DFT results

PET-OMat-S (machine-learned potential) gives tetragonal BaFeP (P4/nmm, tetragonal) (remark: without LO-TO splitting) a highest Γ-point phonon frequency of 384 1/cm.